DFT-r2SCAN run on fluorine incorporated in place of oxygen in a low-density amorphous InGaZnO4 network (mass density 5.53 g/cm³), charge -1, as a fluoride ion, with two electrons trapped near it, with F bonded to Ga at 1.91 Å, Zn at 2.08 Å, In at 2.21 Å (remark: a learned potential made the glass) finished: wavenumber of the highest harmonic normal mode of the defect in a frozen host = 442 1/cm, Bader charge q_Bader of that F = -0.81 e